Simulation summary

compound, space group, case, theory, result, observed
CuAlTi2O6, R3, "neutral vacant Al site, 40-atom supercell, elemental reference states", DFT-PBEsol, formation energy E_f 6.35 eV, -
TlI, Cmcm, "sheet, 2 layers", GLLB-SC, computed lowest direct bandgap 3.960 eV, bulk TlI (Cmcm): band gap 2.8 eV